Computed values

According to r2SCAN+D4, GaTeI [No. 62] has a net moment of 0.00 μB per atom. According to DFT-r2SCAN, CaLuBe2B2 [No. 187] has a net moment of 0.03 μB per atom.